Simulation summary

Task: estimate the r²SCAN result for orthorhombic Nb2Ta2CN2 (Imm2).
Answer: electron-phonon coupling constant λ 1.049 and electron MFP at 300 K 2.745 nm

Q: What does r²SCAN give for orthorhombic HfTi3N4 (Pmm2)?
A: The electron-phonon coupling constant λ is 0.481 and the electron MFP at 300 K is 5.889 nm.

Task: estimate the r²SCAN result for monoclinic TiTa2W3 (P2/m).
Answer: electron-phonon coupling constant λ 0.478 and electron MFP at 300 K 6.611 nm

Q: What does r²SCAN give for cubic NbRu2Ti (Fm-3m)?
A: The electron-phonon coupling constant λ is 1.081 and the electron MFP at 300 K is 3.123 nm.